First-principles data

* Tl2ScSbTe4 (P2/m): r2SCAN+rVV10 states at Fermi level with spin-orbit coupling 0.008 per eV per atom
* Zn3Pt2RhZrY2 (#38): r²SCAN states at Fermi level with spin-orbit coupling 0.60 per eV per atom, cohesive energy with spin-orbit coupling 4.62 eV/atom
* SnTe2 (#186): r2SCAN+rVV10 states at Fermi level with spin-orbit coupling 0.32 per eV per atom
* Al2CuPd3Hf2 (#156): r²SCAN states at Fermi level with spin-orbit coupling 0.33 per eV per atom
* IrRh3Ba2Ge4 (#115): r²SCAN states at Fermi level with spin-orbit coupling 0.22 per eV per atom
* PbCl3F4 (#2): r2SCAN+rVV10 states at Fermi level with spin-orbit coupling 0.19 per eV per atom
* Ir5Rh6Co (#71): r²SCAN states at Fermi level with spin-orbit coupling 1.04 per eV per atom, cohesive energy with spin-orbit coupling 5.69 eV/atom
* AlPt12Cr3 (#123): r²SCAN states at Fermi level with spin-orbit coupling 1.15 per eV per atom, cohesive energy with spin-orbit coupling 5.15 eV/atom
* La5Sb2 (#15): r2SCAN+rVV10 states at Fermi level with spin-orbit coupling 0.73 per eV per atom
* PdIr3La2Sb4 (#115): r²SCAN states at Fermi level with spin-orbit coupling 0.61 per eV per atom
* NpAuPb2O8 (#12): r²SCAN states at Fermi level with spin-orbit coupling 0.17 per eV per atom
* InZn4Au3Sr2 (#115): r²SCAN states at Fermi level with spin-orbit coupling 0.48 per eV per atom